{"compound": "yellow TlI", "system": "2D sheet, 3 layers", "method": "LDA", "ionisation energy [eV]": 5.4, "expt.": "TlI (Cmcm): ionisation energy = 5.6 eV (p-type)"}
{"compound": "InGaAl2P4", "space_group": "P-42m", "system": "neutral In vacancy, 32-atom cell", "method": "GGA-PBEsol", "remark": "doubtful: the moment doesn't fit the electron count, so bands are partly filled on this k-mesh", "total spin moment ms of the cell [μB]": 1.889, "largest on-site spin moment [μB]": 0.142}